First-principles data

Calculations on Mg₂CdHgSe₄ (I4̄, no. 82) with MACE-MPA-0 (machine-learned potential) yield a formation energy of -0.83 eV/atom.

With LDA, we obtain for In₂Al₄P₃Bi₃ (P3m1, no. 156) (remark: doubtful: it includes the strain energy of another functional's geometry) a formation energy of -0.08 eV/atom.

Measurements on CaO2 (I4/mmm) find a formation enthalpy of -157.5 kcal/mol, or -2.277 eV/atom. With r2SCAN, we obtain for calcium peroxide (Pa3̄, no. 205) a formation energy of -2.09 eV/atom.

Calculations on Zn4Se2STe (I-42m) with PBEsol yield a formation energy of -0.62 eV/atom.

With AM05, we obtain for In₅GaAs₆ (P4̄m2, no. 115) (remark: doubtful: it includes the strain energy of another functional's geometry) a formation energy of -0.22 eV/atom.

With LAK, we obtain for BaSrN₆Cl₂ (Pm, no. 6) a formation energy of -1.13 eV/atom.

With LDA, we obtain for SrInO₆I (P312, no. 149) (remark: doubtful: it includes the strain energy of another functional's geometry) a formation energy of -1.81 eV/atom.

Calculations on Zr₂NbSi₂ (P4/mbm, no. 127) with PBEsol yield a formation energy of -0.93 eV/atom.

With vdW-DF2, we obtain for ordered In₀.₇₅Ga₀.₂₅P (P4̄m2, no. 115) a formation energy of -0.26 eV/atom.

Calculations on TiGe3Te8 (P2) with MACE-MPA-0 (machine-learned potential) yield a formation energy of -0.15 eV/atom.

With SOGGA11, we obtain for KCu₂VO₄ (I4̄2m, no. 121) a formation energy of -1.09 eV/atom.

In experiments on Ni2Ge (Pnma), the formation enthalpy is -26.3 kcal/mol (298 K). With TM, we obtain for dinickel germanide (Pmmn, no. 59) (remark: doubtful: it includes the strain energy of another functional's geometry) a formation energy of -0.36 eV/atom.

Calculations on Co₅IrNi₂Si₄ (I4̄2m, no. 121) with PET-OMat-S (machine-learned potential) yield a formation energy of -0.32 eV/atom.

With r²SCAN+D3(BJ), we obtain for NaAlP₂Se₆ (C2, no. 5) a formation energy of -0.60 eV/atom.

With RPA@r²SCAN, we obtain for IrB₄ (R3̄m, no. 166) a formation energy of 0.13 eV/atom.

Calculations on V₂Cu₃Pd₃ (C222, no. 21) with PBEsol (remark: not the ground state) yield a formation energy of -0.11 eV/atom.

With r²SCAN+rVV10, we obtain for LaMn₂Ga₂ (I4/mmm, no. 139) (remark: not the ground state) a formation energy of -0.45 eV/atom.

Calculations on SrPdAs (P6₃/mmc, no. 194) with GAM yield a formation energy of -0.62 eV/atom.

With optB88-vdW, we obtain for AuIrS₂ (R3̄m, no. 166) a formation energy of -0.46 eV/atom.

With MACE-MPA-0 (machine-learned potential), we obtain for Pt3Pd6Tl2Cd (C2/m) a formation energy of -0.18 eV/atom.

With r2SCAN, we obtain for CsK₂Tl₂H₅ (C2/m, no. 12) a formation energy of 0.01 eV/atom.

With AM05, we obtain for Ta₂W₃Mn (R3̄m, no. 166) (remark: doubtful: it includes the strain energy of another functional's geometry) a formation energy of 0.05 eV/atom.

With SevenNet-l3i5 (machine-learned potential), we obtain for Li₄Si₂SeS₅ (P1, no. 1) a formation energy of -1.02 eV/atom.

With r2SCAN, we obtain for Mg₃Pt₂ZnGa₃ (P6̄2m, no. 189) a formation energy of -0.54 eV/atom.

Calculations on Sc₂ZrN₃ (Immm, no. 71) with rev-vdW-DF2 yield a formation energy of -2.13 eV/atom.

Calculations on Be4Se3S (Amm2) with PET-OMAD-S (machine-learned potential) yield a formation energy of -0.82 eV/atom.

With optB86b-vdW, we obtain for HfSn2S5Se (Cm) (remark: doubtful: it includes the strain energy of another functional's geometry) a formation energy of -0.86 eV/atom.

With PET-MAD-S 1.6 (machine-learned potential), we obtain for NbW₃ (P4₂/mmc, no. 131) a formation energy of 0.06 eV/atom.

With PBEsol, we obtain for Ti₃AlCo₄ (Im3̄m, no. 229) a formation energy of -0.49 eV/atom.

Calculations on HfGe₅N₈ (F4̄3m, no. 216) with PBEsol yield a formation energy of -0.28 eV/atom.

With rev-vdW-DF2, we obtain for ordered Ti₀.₅Zr₀.₅Se₂ (P3̄m1, no. 164) a formation energy of -1.27 eV/atom.

Calculations on Mg2Sc2Ir4B (I4/mmm) with r2SCAN yield a formation energy of -0.75 eV/atom.